Relaxed structures from a DFT study of S on N's site at the threading edge (a-type) dislocation in GaN (P63mc)

They can include metastable forms and reference structures, such as a clean host or a free molecule. Learned potentials proposed many of the starting structures, and made any amorphous part.

The defect in the dipole's cell (Ga340N339S, charge +1), relaxed in r2SCAN:
680
Lattice="27.1075 0 -0.0001 1.6682 27.6389 -0.0003 0 0 10.3674" pbc="T T T"
Ga 19.432 0.205 0.002
Ga 22.791 0.203 0.003
Ga 16.037 0.36 0.001
Ga 26.203 0.359 0.001
Ga 2.505 0.536 0
Ga 12.648 0.544 0
Ga 5.904 0.695 -0.001
Ga 9.265 0.702 -0.001
Ga 21.183 13.901 0
Ga 22.713 16.577 0
Ga 19.731 16.775 0.003
Ga 16.78 17.064 0.001
Ga 13.781 17.259 -0.001
Ga 24.056 19.429 0.034
Ga 18.467 19.806 0.017
Ga 26.978 19.872 0.005
Ga 15.435 19.99 0.005
Ga 2.937 20.053 0
Ga 12.34 20.118 0
Ga 17.362 22.646 0.008
Ga 24.948 22.567 0.05
Ga 14.099 22.807 0
Ga 22.768 25.067 0.021
Ga 19.287 25.255 0.013
Ga 26.266 25.278 0.005
Ga 2.558 25.442 0.002
Ga 15.905 25.422 0.003
Ga 5.921 25.585 -0.001
Ga 9.243 25.635 -0.001
Ga 12.558 25.577 0
Ga 20.522 22.546 0.138
Ga 21.318 19.287 0.15
N 21.161 8.382 1.945
N 24.298 8.403 1.944
N 18.033 8.454 1.945
N 27.412 8.522 1.942
N 14.946 8.607 1.942
N 3.34 8.743 1.935
N 11.934 8.823 1.93
N 6.166 9.153 1.888
N 9.121 9.207 1.881
N 19.648 11.199 1.938
N 22.712 11.159 1.937
N 25.767 11.247 1.936
N 16.619 11.359 1.939
N 1.661 11.467 1.934
N 13.629 11.571 1.935
N 4.592 11.783 1.92
N 10.696 11.845 1.917
N 7.637 11.935 1.913
N 21.191 13.932 1.93
N 24.224 13.959 1.928
N 18.193 14.104 1.935
N 27.206 14.191 1.932
N 15.214 14.33 1.938
N 3.062 14.471 1.931
N 12.235 14.547 1.932
N 6.101 14.639 1.928
N 9.185 14.662 1.928
N 22.715 16.638 1.913
N 19.745 16.821 1.93
N 25.662 16.891 1.923
N 16.791 17.089 1.942
N 1.516 17.183 1.938
N 13.79 17.28 1.94
N 4.556 17.357 1.937
N 7.644 17.426 1.937
N 10.736 17.399 1.938
N 24.09 19.549 1.92
N 18.446 19.832 1.947
N 26.993 19.886 1.939
N 15.424 20.004 1.946
N 2.943 20.062 1.942
N 12.336 20.125 1.945
N 6.063 20.158 1.943
N 9.206 20.179 1.944
N 28.178 22.677 1.949
N 19.435 0.173 1.97
N 22.786 0.163 1.971
N 16.04 0.331 1.965
N 26.193 0.312 1.965
N 2.499 0.499 1.964
N 12.651 0.513 1.965
N 5.901 0.671 1.968
N 9.264 0.68 1.969
N 17.808 2.938 1.961
N 21.124 2.882 1.96
N 24.444 2.916 1.961
N 0.71 3.052 1.961
N 14.447 3.088 1.961
N 4.128 3.248 1.966
N 11.045 3.285 1.966
N 7.59 3.457 1.979
N 19.513 5.634 1.954
N 22.767 5.618 1.954
N 16.247 5.728 1.956
N 26.042 5.682 1.955
N 2.26 5.835 1.959
N 12.935 5.898 1.959
N 5.676 6.108 1.971
N 9.524 6.172 1.969
N 21.333 19.54 1.959
N 20.589 22.466 1.985
N 24.869 22.456 1.978
N 17.353 22.627 1.963
N 4.346 22.825 1.953
N 14.092 22.796 1.956
N 7.603 22.899 1.953
N 10.848 22.889 1.954
N 22.768 25.015 1.989
N 19.291 25.226 1.975
N 26.244 25.207 1.97
N 2.552 25.406 1.962
N 15.907 25.394 1.964
N 5.917 25.56 1.961
N 9.241 25.616 1.962
N 12.558 25.556 1.962
Ga 19.456 2.031 2.591
Ga 22.786 2.023 2.591
Ga 16.092 2.171 2.591
Ga 26.159 2.154 2.592
Ga 2.458 2.337 2.594
Ga 12.706 2.357 2.593
Ga 5.89 2.528 2.597
Ga 9.291 2.541 2.596
Ga 21.135 4.727 2.589
Ga 17.857 4.784 2.589
Ga 24.417 4.761 2.589
Ga 0.632 4.887 2.59
Ga 14.547 4.926 2.588
Ga 4.023 5.082 2.596
Ga 11.165 5.125 2.592
Ga 7.578 5.32 2.632
Ga 19.575 7.475 2.59
Ga 22.736 7.457 2.59
Ga 25.895 7.519 2.59
Ga 16.435 7.567 2.59
Ga 1.911 7.657 2.591
Ga 13.344 7.72 2.589
Ga 4.939 7.872 2.592
Ga 10.347 7.928 2.588
Ga 21.169 10.213 2.59
Ga 24.266 10.234 2.59
Ga 18.086 10.289 2.59
Ga 15.052 10.448 2.588
Ga 27.336 10.356 2.589
Ga 3.235 10.581 2.586
Ga 12.063 10.661 2.583
Ga 6.152 10.948 2.584
Ga 9.148 10.99 2.582
Ga 19.646 13.021 2.589
Ga 22.715 12.975 2.588
Ga 25.778 13.068 2.588
Ga 16.635 13.195 2.587
Ga 1.666 13.302 2.585
Ga 13.654 13.412 2.585
Ga 4.627 13.595 2.586
Ga 7.65 13.731 2.585
Ga 10.682 13.652 2.586
Ga 21.182 15.734 2.585
Ga 24.253 15.76 2.586
Ga 18.19 15.931 2.586
Ga 27.23 16.015 2.587
Ga 15.227 16.172 2.588
Ga 3.088 16.295 2.588
Ga 12.23 16.371 2.588
Ga 6.119 16.454 2.588
Ga 9.184 16.477 2.588
Ga 22.683 18.418 2.578
Ga 19.809 18.655 2.581
Ga 25.653 18.694 2.597
Ga 16.875 18.932 2.591
Ga 1.478 19.013 2.592
Ga 13.843 19.112 2.59
Ga 4.533 19.183 2.59
Ga 10.756 19.226 2.589
Ga 7.641 19.252 2.588
Ga 18.959 21.63 2.576
Ga 26.65 21.683 2.61
Ga 15.671 21.828 2.584
Ga 2.762 21.883 2.589
Ga 5.997 21.986 2.587
Ga 9.222 22.01 2.587
Ga 12.442 21.955 2.587
Ga 20.954 24.224 2.591
Ga 24.568 24.3 2.61
Ga 17.547 24.46 2.582
Ga 28.014 24.502 2.593
Ga 14.19 24.631 2.588
Ga 4.274 24.656 2.59
Ga 7.592 24.735 2.589
Ga 10.884 24.726 2.589
Ga 22.77 26.91 2.593
Ga 19.364 27.057 2.591
Ga 26.193 27.056 2.595
Ga 2.504 27.241 2.593
Ga 15.971 27.234 2.591
Ga 5.901 27.403 2.592
Ga 12.592 27.401 2.591
Ga 9.252 27.463 2.592
Ga 7.659 8.446 2.713
Ga 23.586 21.207 2.704
N 21.136 4.74 4.547
N 17.861 4.796 4.547
N 24.416 4.778 4.547
N 0.627 4.91 4.548
N 14.556 4.941 4.548
N 19.578 7.475 4.537
N 22.735 7.459 4.537
N 25.889 7.52 4.535
N 16.445 7.561 4.534
N 1.895 7.651 4.53
N 13.368 7.705 4.528
N 4.909 7.849 4.521
N 10.388 7.898 4.516
N 7.667 8.151 4.507
N 21.168 10.207 4.531
N 24.27 10.227 4.531
N 18.082 10.276 4.531
N 27.344 10.342 4.529
N 15.049 10.429 4.53
N 3.247 10.562 4.525
N 12.059 10.641 4.523
N 6.17 10.903 4.503
N 9.137 10.95 4.498
N 19.638 13.006 4.526
N 22.719 12.966 4.525
N 25.794 13.054 4.524
N 16.623 13.174 4.528
N 1.684 13.283 4.526
N 13.642 13.39 4.528
N 4.645 13.571 4.519
N 10.67 13.63 4.518
N 7.653 13.711 4.513
N 21.179 15.714 4.515
N 24.271 15.743 4.514
N 18.176 15.906 4.525
N 27.241 16.001 4.525
N 15.22 16.152 4.532
N 3.099 16.278 4.527
N 6.124 16.441 4.526
N 12.222 16.354 4.529
N 9.182 16.464 4.526
N 22.733 18.372 4.482
N 19.777 18.597 4.513
N 25.636 18.688 4.516
N 16.886 18.913 4.538
N 1.466 19.002 4.534
N 13.849 19.1 4.538
N 4.528 19.176 4.535
N 7.64 19.247 4.535
N 10.758 19.219 4.536
N 5.991 21.994 4.546
N 9.224 22.016 4.545
N 12.451 21.958 4.548
N 19.456 2.048 4.556
N 22.788 2.044 4.555
N 16.096 2.192 4.554
N 26.159 2.182 4.554
N 2.458 2.369 4.557
N 12.707 2.383 4.557
N 5.891 2.551 4.566
N 9.29 2.561 4.566
N 4.019 5.109 4.557
N 11.172 5.147 4.556
N 7.585 5.33 4.59
N 23.418 21.272 4.57
N 18.96 21.615 4.565
N 26.594 21.695 4.562
N 15.689 21.826 4.553
N 2.742 21.89 4.551
N 20.987 24.272 4.566
N 24.567 24.309 4.568
N 17.555 24.478 4.558
N 28.003 24.522 4.558
N 14.196 24.647 4.554
N 4.269 24.677 4.553
N 10.887 24.74 4.552
N 7.591 24.751 4.552
N 22.775 26.928 4.566
N 19.373 27.079 4.561
N 26.193 27.082 4.56
N 2.502 27.272 4.556
N 15.974 27.258 4.557
N 5.902 27.429 4.557
N 12.593 27.423 4.558
N 9.252 27.483 4.558
Ga 19.435 0.204 5.186
Ga 22.792 0.2 5.184
Ga 16.037 0.36 5.187
Ga 26.199 0.35 5.185
Ga 2.504 0.535 5.184
Ga 12.648 0.544 5.184
Ga 5.904 0.695 5.184
Ga 9.265 0.702 5.183
Ga 21.124 2.905 5.181
Ga 24.447 2.945 5.181
Ga 17.806 2.962 5.18
Ga 0.713 3.086 5.181
Ga 14.448 3.115 5.18
Ga 4.131 3.283 5.181
Ga 11.045 3.318 5.179
Ga 7.592 3.468 5.182
Ga 19.514 5.644 5.178
Ga 22.766 5.629 5.178
Ga 16.251 5.738 5.175
Ga 26.039 5.696 5.176
Ga 2.256 5.85 5.172
Ga 12.942 5.907 5.169
Ga 5.68 6.132 5.168
Ga 9.519 6.204 5.164
Ga 18.034 8.444 5.179
Ga 21.16 8.377 5.18
Ga 24.298 8.398 5.18
Ga 27.411 8.511 5.18
Ga 14.951 8.59 5.178
Ga 3.337 8.723 5.179
Ga 11.946 8.8 5.175
Ga 6.204 9.096 5.159
Ga 9.098 9.151 5.153
Ga 22.714 11.143 5.181
Ga 19.641 11.181 5.181
Ga 25.779 11.229 5.181
Ga 16.609 11.336 5.18
Ga 1.676 11.444 5.177
Ga 13.62 11.546 5.176
Ga 4.618 11.753 5.172
Ga 10.679 11.816 5.171
Ga 7.642 11.91 5.17
Ga 21.186 13.905 5.181
Ga 24.238 13.934 5.181
Ga 18.176 14.074 5.182
Ga 27.227 14.167 5.179
Ga 15.198 14.304 5.179
Ga 3.087 14.446 5.178
Ga 12.219 14.524 5.178
Ga 6.114 14.621 5.177
Ga 9.181 14.644 5.176
Ga 22.723 16.594 5.178
Ga 19.729 16.764 5.187
Ga 25.676 16.87 5.185
Ga 16.779 17.063 5.183
Ga 1.534 17.161 5.181
Ga 4.568 17.342 5.181
Ga 13.78 17.259 5.183
Ga 7.647 17.416 5.18
Ga 10.731 17.385 5.181
Ga 24.07 19.541 5.169
Ga 18.462 19.799 5.201
Ga 26.984 19.87 5.188
Ga 15.433 19.989 5.188
Ga 2.94 20.054 5.185
Ga 12.339 20.119 5.184
Ga 6.063 20.156 5.183
Ga 9.207 20.177 5.183
Ga 24.822 22.467 5.188
Ga 17.355 22.649 5.193
Ga 28.165 22.692 5.193
Ga 4.344 22.84 5.184
Ga 14.099 22.807 5.185
Ga 7.604 22.911 5.183
Ga 10.851 22.899 5.183
Ga 22.784 25.066 5.199
Ga 26.249 25.246 5.192
Ga 19.283 25.256 5.193
Ga 2.555 25.439 5.186
Ga 15.905 25.422 5.185
Ga 5.92 25.585 5.183
Ga 9.243 25.636 5.183
Ga 12.558 25.577 5.183
Ga 21.323 19.256 5.283
Ga 20.515 22.558 5.265
N 16.05 0.314 7.15
N 26.189 0.307 7.148
N 2.497 0.495 7.148
N 12.655 0.509 7.149
N 17.808 2.936 7.145
N 21.123 2.881 7.144
N 24.444 2.917 7.145
N 0.709 3.05 7.145
N 14.451 3.082 7.145
N 4.128 3.247 7.149
N 11.047 3.283 7.149
N 19.512 5.634 7.138
N 22.767 5.617 7.138
N 16.247 5.728 7.139
N 26.042 5.682 7.139
N 2.26 5.835 7.143
N 12.936 5.896 7.142
N 21.16 8.383 7.129
N 24.298 8.404 7.128
N 18.033 8.454 7.128
N 27.411 8.523 7.126
N 14.946 8.608 7.126
N 3.34 8.744 7.119
N 11.935 8.823 7.114
N 6.165 9.153 7.072
N 9.122 9.207 7.065
N 19.648 11.201 7.121
N 22.711 11.159 7.12
N 25.767 11.249 7.12
N 16.622 11.363 7.123
N 1.66 11.47 7.119
N 13.63 11.572 7.118
N 4.591 11.784 7.104
N 10.696 11.845 7.101
N 7.637 11.936 7.097
N 21.191 13.933 7.112
N 24.222 13.962 7.111
N 18.2 14.115 7.12
N 27.201 14.199 7.118
N 15.217 14.333 7.121
N 3.061 14.474 7.115
N 12.237 14.548 7.116
N 6.101 14.639 7.112
N 9.186 14.662 7.112
N 22.708 16.637 7.093
N 19.767 16.849 7.117
N 25.648 16.913 7.118
N 16.8 17.093 7.124
N 1.511 17.189 7.121
N 13.795 17.281 7.124
N 4.554 17.358 7.121
N 7.644 17.427 7.121
N 10.738 17.399 7.122
N 21.385 19.606 7.101
N 24.039 19.598 7.084
N 18.477 19.829 7.13
N 26.972 19.892 7.124
N 15.441 20.003 7.13
N 2.931 20.06 7.127
N 12.343 20.125 7.129
N 6.059 20.157 7.128
N 9.207 20.179 7.128
N 20.845 22.384 7.124
N 24.692 22.417 7.136
N 17.414 22.619 7.148
N 28.121 22.661 7.15
N 4.33 22.82 7.14
N 14.111 22.792 7.141
N 7.6 22.897 7.138
N 10.852 22.887 7.139
N 2.544 25.398 7.147
N 15.918 25.384 7.148
N 5.914 25.557 7.145
N 9.241 25.614 7.146
N 12.562 25.552 7.146
N 19.436 0.169 7.154
N 22.787 0.167 7.153
N 5.901 0.67 7.152
N 9.265 0.679 7.153
N 7.59 3.456 7.163
N 5.676 6.108 7.155
N 9.525 6.171 7.152
N 22.773 25.034 7.172
N 19.322 25.178 7.156
N 26.229 25.192 7.157
Ga 22.916 21.236 7.387
Ga 26.503 21.681 7.745
Ga 19.454 2.029 7.775
Ga 22.787 2.025 7.775
Ga 16.096 2.162 7.775
Ga 26.158 2.15 7.775
Ga 2.457 2.335 7.777
Ga 12.708 2.354 7.777
Ga 5.889 2.527 7.781
Ga 9.291 2.54 7.78
Ga 21.134 4.727 7.773
Ga 17.857 4.782 7.772
Ga 24.417 4.761 7.773
Ga 0.632 4.886 7.774
Ga 14.549 4.923 7.772
Ga 4.023 5.081 7.779
Ga 11.166 5.124 7.776
Ga 7.579 5.319 7.816
Ga 19.574 7.475 7.774
Ga 22.736 7.457 7.774
Ga 25.896 7.519 7.774
Ga 16.435 7.567 7.773
Ga 1.911 7.658 7.775
Ga 13.345 7.72 7.773
Ga 4.939 7.873 7.776
Ga 10.347 7.928 7.771
Ga 21.169 10.214 7.774
Ga 24.266 10.235 7.773
Ga 18.086 10.29 7.774
Ga 27.335 10.357 7.773
Ga 15.054 10.45 7.772
Ga 3.234 10.582 7.769
Ga 12.064 10.661 7.767
Ga 6.151 10.948 7.768
Ga 9.148 10.99 7.765
Ga 19.647 13.021 7.773
Ga 22.715 12.976 7.771
Ga 25.777 13.071 7.771
Ga 16.64 13.201 7.771
Ga 1.662 13.307 7.768
Ga 13.656 13.413 7.768
Ga 4.625 13.596 7.77
Ga 7.649 13.732 7.769
Ga 10.683 13.653 7.769
Ga 21.183 15.731 7.771
Ga 24.252 15.762 7.767
Ga 18.203 15.946 7.77
Ga 27.22 16.03 7.766
Ga 15.233 16.174 7.772
Ga 3.083 16.299 7.771
Ga 12.233 16.373 7.772
Ga 6.117 16.455 7.771
Ga 9.185 16.478 7.771
Ga 22.72 18.408 7.75
Ga 19.847 18.679 7.772
Ga 25.593 18.745 7.753
Ga 16.891 18.932 7.779
Ga 1.455 19.021 7.773
Ga 13.852 19.114 7.774
Ga 4.524 19.185 7.772
Ga 10.76 19.227 7.772
Ga 7.639 19.252 7.772
Ga 19.017 21.608 7.761
Ga 15.696 21.824 7.77
Ga 2.728 21.88 7.767
Ga 5.989 21.986 7.77
Ga 9.223 22.009 7.771
Ga 12.451 21.954 7.771
Ga 21.01 24.227 7.775
Ga 24.545 24.252 7.768
Ga 17.557 24.454 7.776
Ga 27.998 24.492 7.772
Ga 14.196 24.628 7.774
Ga 4.268 24.653 7.773
Ga 7.59 24.733 7.773
Ga 10.886 24.724 7.773
Ga 22.777 26.917 7.779
Ga 19.377 27.036 7.774
Ga 26.187 27.046 7.772
Ga 2.499 27.236 7.775
Ga 15.975 27.227 7.775
Ga 5.899 27.401 7.775
Ga 12.594 27.399 7.775
Ga 9.252 27.462 7.775
Ga 7.659 8.447 7.897
N 19.455 2.049 9.739
N 22.788 2.046 9.739
N 16.096 2.192 9.736
N 26.161 2.187 9.736
N 2.458 2.37 9.74
N 12.707 2.383 9.741
N 5.891 2.551 9.749
N 9.29 2.561 9.75
N 21.135 4.741 9.731
N 17.861 4.796 9.731
N 24.416 4.779 9.731
N 0.628 4.912 9.732
N 14.556 4.941 9.731
N 4.019 5.11 9.741
N 11.172 5.147 9.74
N 19.578 7.475 9.72
N 22.735 7.46 9.72
N 25.889 7.52 9.718
N 16.445 7.561 9.718
N 1.895 7.651 9.713
N 13.368 7.706 9.712
N 4.909 7.849 9.704
N 10.388 7.899 9.699
N 7.667 8.152 9.691
N 21.168 10.207 9.715
N 24.27 10.227 9.714
N 18.082 10.276 9.715
N 27.344 10.342 9.712
N 15.049 10.429 9.713
N 3.247 10.563 9.708
N 12.059 10.641 9.706
N 6.17 10.903 9.686
N 9.137 10.95 9.681
N 19.636 13.004 9.709
N 22.718 12.965 9.708
N 25.794 13.053 9.707
N 16.624 13.176 9.711
N 1.684 13.284 9.709
N 13.642 13.391 9.711
N 4.645 13.572 9.702
N 10.67 13.63 9.701
N 7.653 13.711 9.697
N 21.171 15.707 9.699
N 24.267 15.739 9.696
N 18.179 15.911 9.706
N 27.243 16.004 9.705
N 15.222 16.152 9.715
N 3.098 16.281 9.71
N 6.124 16.441 9.709
N 12.223 16.355 9.712
N 9.182 16.464 9.709
N 22.705 18.351 9.667
N 19.794 18.612 9.69
N 25.622 18.702 9.691
N 16.89 18.913 9.722
N 1.455 19.006 9.718
N 13.851 19.1 9.721
N 4.524 19.176 9.718
N 7.639 19.247 9.718
N 10.758 19.219 9.719
N 18.969 21.619 9.726
N 26.554 21.694 9.729
N 15.691 21.827 9.733
N 2.735 21.887 9.729
N 5.988 21.993 9.728
N 9.223 22.015 9.728
N 12.451 21.958 9.73
N 20.975 24.275 9.746
N 17.555 24.479 9.744
N 28.003 24.525 9.74
N 14.196 24.647 9.738
N 4.269 24.676 9.736
N 10.886 24.74 9.735
N 7.591 24.751 9.735
N 19.371 27.079 9.739
N 26.196 27.098 9.739
N 2.502 27.273 9.739
N 15.974 27.258 9.74
N 5.902 27.428 9.741
N 12.593 27.423 9.741
N 9.252 27.483 9.741
N 7.585 5.33 9.774
S 22.87 21.445 9.753
N 24.581 24.329 9.753
N 22.777 26.929 9.753
Ga 9.519 6.205 10.348
Ga 6.204 9.096 10.342
Ga 9.098 9.151 10.337
Ga 21.123 2.906 10.365
Ga 24.447 2.946 10.364
Ga 17.805 2.962 10.364
Ga 0.714 3.088 10.364
Ga 14.447 3.115 10.363
Ga 4.131 3.284 10.364
Ga 11.045 3.318 10.362
Ga 7.592 3.468 10.365
Ga 19.513 5.644 10.361
Ga 22.766 5.63 10.362
Ga 16.251 5.738 10.358
Ga 26.04 5.696 10.36
Ga 2.256 5.851 10.356
Ga 12.941 5.908 10.352
Ga 5.68 6.133 10.352
Ga 18.033 8.444 10.363
Ga 21.16 8.377 10.363
Ga 24.298 8.398 10.363
Ga 27.411 8.511 10.363
Ga 14.951 8.59 10.362
Ga 3.337 8.723 10.362
Ga 11.946 8.8 10.359
Ga 22.714 11.142 10.365
Ga 19.64 11.18 10.365
Ga 25.779 11.229 10.364
Ga 16.609 11.337 10.363
Ga 1.676 11.445 10.361
Ga 13.621 11.546 10.36
Ga 4.618 11.754 10.356
Ga 10.679 11.816 10.355
Ga 7.642 11.91 10.353
Ga 24.238 13.93 10.366
Ga 18.177 14.077 10.364
Ga 27.227 14.166 10.361
Ga 15.198 14.305 10.362
Ga 3.086 14.447 10.361
Ga 12.22 14.524 10.362
Ga 6.114 14.621 10.36
Ga 9.181 14.645 10.36
Ga 25.678 16.857 10.359
Ga 1.533 17.162 10.365
Ga 4.568 17.342 10.365
Ga 7.647 17.416 10.364
Ga 10.731 17.385 10.365
Ga 6.062 20.156 10.366
Ga 9.206 20.177 10.366
Ga 28.172 22.696 10.358
Ga 4.342 22.839 10.364
Ga 7.603 22.91 10.365
Ga 10.85 22.899 10.366
